First-principles data

compound	case	method	remark	quadrupole coupling C_Q of ¹⁷O [MHz]
amorphous InGaZnO4 generated with a cooling rate of 270 K/ps	O atom (bonded to 3 In and 1 Zn; 3.43 Å from the defect) at an O vacancy holding one H (charge +1; as H on metal; the missing O was bonded to 1 In and 3 Zn; nearest metals Zn at 1.9 Å, Zn at 2.3 Å, In at 2.6 Å, Zn at 2.9 Å and Ga at 3.2 Å)	LAK on r2SCAN geometries	such values missed their lab check; a learned potential made the glass; includes a lasting rearrangement of the glass	2.81